With r2SCAN, we obtain for lanthanum nickel silicide (La3Ni3Si) (#12) a nearest neighbours (Ni–Si) of 2.27 Å, a nearest neighbours (Ni–Ni) of 2.54 Å and a nearest neighbours (La–Ni) of 2.90 Å.

With r²SCAN+rVV10, we obtain for ZnBeTe2 (Pna21) a volume of 25.1 Å³ per atom.

With r2SCAN, we obtain for Zr2Co3 intermetallic (#71) a states at the Fermi level of 0.90 per eV per atom.

Calculations on Sc2MgPd4Sn intermetallic (#166) with r2SCAN yield a mean Bader basin volume (Sc) of 10.5 Å³, a mean Bader basin volume (Mg) of 5.7 Å³, a mean Bader basin volume (Pd) of 22.7 Å³ and a mean Bader basin volume (Sn) of 19.6 Å³.